Within r²SCAN shifted to the HSE06 gap+SOC, RaSr2Bi2 (space group No. 164) is found to have a refractive index at 589 nm (across c) of 3.26 and a refractive index at 589 nm (along c) of 3.72. Within r²SCAN+rVV10 shifted to the HSE06 gap, K3Pm2AcSe6 (space group C2/m) is found to have a refractive index at 589 nm (perpendicular to the ab plane) of 2.28, a refractive index at 589 nm (along b) of 2.45 and a refractive index at 589 nm (along a) of 2.45.